DFT results

We ran r2SCAN on Sc6TiNb5O24 (P-1) and found that its shear modulus μ is 67 GPa and its modulus of elasticity is 179 GPa.
We ran r2SCAN+U on Na2NiSnO4 (P2/c) and found that its shear modulus μ is 72 GPa and its modulus of elasticity is 179 GPa.
When chalcopyrite CuGaTe2 (I-42d) is calculated with r2SCAN+rVV10, the shear modulus μ is 28 GPa and the modulus of elasticity is 73 GPa. In the lab, CuGaTe2 (I-42d) shows a Young's modulus of 60.4 GPa (chalcopyrite, ultrasound).
When NbRh (P4/mmm, tetragonal) is calculated with r2SCAN, the shear modulus μ is 81 GPa and the modulus of elasticity is 218 GPa.
We ran r2SCAN+rVV10 on CaMg26O27 (Fm-3m, cubic) and found that its shear modulus μ is 133 GPa and its modulus of elasticity is 314 GPa.
We ran r2SCAN on Co3NiSi4 (P1) and found that its shear modulus μ is 103 GPa and its modulus of elasticity is 268 GPa.
When PtSn3O8 (Pmn21, orthorhombic) is calculated with r2SCAN+rVV10, the shear modulus μ is 98 GPa and the modulus of elasticity is 256 GPa.
When V2OF8 (C2/c, monoclinic) is calculated with r2SCAN+U+rVV10, the shear modulus μ is 18 GPa and the modulus of elasticity is 44 GPa.
We ran r2SCAN+rVV10 on Tl2HfCl6 (Fm-3m) and found that its shear modulus μ is 11 GPa and its modulus of elasticity is 28 GPa.
When Ca5Au2Tl4 (Pbam, orthorhombic) is calculated with r2SCAN, the shear modulus μ is 20 GPa and the modulus of elasticity is 53 GPa.
When MnAlTi5TaO16 (Cmm2) is calculated with r2SCAN+U, the shear modulus μ is 122 GPa and the modulus of elasticity is 311 GPa.
We ran r2SCAN on NiZr8As4Te8 (R3m, rhombohedral) and found that its shear modulus μ is 21 GPa and its modulus of elasticity is 53 GPa.
We ran r2SCAN on Zr8Ru2N5 (P4/mmm, tetragonal) and found that its shear modulus μ is 116 GPa and its modulus of elasticity is 296 GPa.
We ran r2SCAN on Zn3V2O8 (P4332, cubic) and found that its shear modulus μ is 47 GPa and its modulus of elasticity is 126 GPa.
We ran r2SCAN+rVV10 on CaMgBiI (P-3m1) and found that its shear modulus μ is 13 GPa and its modulus of elasticity is 33 GPa.
When Sr3LaAl8 (Pmm2, orthorhombic) is calculated with r2SCAN, the shear modulus μ is 36 GPa and the modulus of elasticity is 87 GPa.
We ran r2SCAN on Ir8Zn4GaSi3 (I4/mmm) and found that its shear modulus μ is 96 GPa and its modulus of elasticity is 258 GPa.
We ran r2SCAN on CaGdLuO4 (Imma, orthorhombic) and found that its shear modulus μ is 49 GPa and its modulus of elasticity is 129 GPa.
When Ca2TeSe (Pmmn, orthorhombic) is calculated with r2SCAN+rVV10, the shear modulus μ is 32 GPa and the modulus of elasticity is 77 GPa.
When moganite (SiO2) is calculated with PBEsol, the shear modulus μ is 25 GPa and the modulus of elasticity is 52 GPa. Experimentally, SiO2 (amorphous) has a shear modulus of 30 GPa (quartz fiber). Experimentally, SiO2 (amorphous, fused quartz) has a Young's modulus of 73 GPa.
We ran PBEsol on Bi2Zr5O13 (P21/c) and found that its shear modulus μ is 63 GPa and its modulus of elasticity is 157 GPa.
When Zr3CS4 (R-3m, rhombohedral) is calculated with r2SCAN, the shear modulus μ is 26 GPa and the modulus of elasticity is 63 GPa.
When Li2NH (Pnma, orthorhombic) is calculated with r2SCAN, the shear modulus μ is 35 GPa and the modulus of elasticity is 82 GPa.
When Ba5Zr4O12 (I4/mmm) is calculated with PBEsol, the shear modulus μ is 68 GPa and the modulus of elasticity is 172 GPa.
When Fe3Rh2Ga (Immm, orthorhombic) is calculated with r2SCAN, the shear modulus μ is 91 GPa and the modulus of elasticity is 236 GPa.
When YAgTe2 (P-421m) is calculated with r2SCAN, the shear modulus μ is 22 GPa and the modulus of elasticity is 57 GPa.
We ran r2SCAN on ScPt7 (Fm-3m) and found that its shear modulus μ is 71 GPa and its modulus of elasticity is 193 GPa.
When Ba5Sn3O (I4/mcm, tetragonal) is calculated with r2SCAN+rVV10, the shear modulus μ is 16 GPa and the modulus of elasticity is 39 GPa.
We ran r2SCAN+U on NiGe7V8O32 (Fmm2) and found that its shear modulus μ is 126 GPa and its modulus of elasticity is 320 GPa.
We ran r2SCAN on IrPd12Pt12Cu7 (Pm-3m) and found that its shear modulus μ is 69 GPa and its modulus of elasticity is 187 GPa.
When Mg3In6SnTe6I8 (P3m1) is calculated with r2SCAN+rVV10, the shear modulus μ is 11 GPa and the modulus of elasticity is 28 GPa.
When Na6CrO4(O2)2 (Pmn21) is calculated with r2SCAN, the shear modulus μ is 24 GPa and the modulus of elasticity is 62 GPa.